Q: What does rev-vdW-DF2 give for Rh2ScZr (Fm-3m)?
A: The formation energy from the elements is -0.9 eV atom⁻¹.